First-principles data

Task: estimate the hybrid DFT (HSE06) result for cubic ZnLi₃ in Pm3̄m, #221.
Answer: formation energy -0.07 eV/atom

Q: What does OFR2 give for chalcopyrite AgInSe₂ in I4̄2d, #122?
A: The formation energy is -0.46 eV/atom.
As measured, it has a formation enthalpy of -241.8 kJ/mol.

Q: What does DFT (PBEsol) give for CaSc2Ni3 in P4/mmm?
A: The formation energy is -0.34 eV/atom.

Q: What does PBEsol+D3(BJ)-ATM give for tetragonal Rb₂SeCl₄IBr in I4mm, #107?
A: The formation energy is -1.27 eV/atom.

Task: estimate the DFT (PBEsol) result for ZrTiAg2Si4 in P4mm.
Answer: formation energy -0.39 eV/atom

Q: What does vdW-DF3-opt2 give for KNaN2Cl in C2/m?
A: The formation energy is -0.91 eV/atom.

Task: estimate the r2SCAN+D3(BJ) result for rhombohedral MgGa₂HfO₆ in R3, #146.
Answer: formation energy -2.75 eV/atom

Task: estimate the MACE-MPA-0 (machine-learned potential) result for Zr4Ta4ZnAu3 in I4mm.
Answer: formation energy -0.27 eV/atom

Q: What does DFT (PBEsol) give for tetragonal Na₂Rb₂SSe in P4mm, #99?
A: The formation energy is -0.82 eV/atom.

Task: estimate the MS-PBEl result for orthorhombic SbBPAs in Pmm2, #25.
Answer: formation energy 0.10 eV/atom

Q: What does hybrid DFT (HSE06) give for CdHg5Se2Te4 in Cm?
A: The formation energy is -0.34 eV/atom.

Task: estimate the PET-OMAD-S (machine-learned potential) result for rhombohedral ZnSnTe₂ in R3̄m, #166.
Answer: formation energy -0.22 eV/atom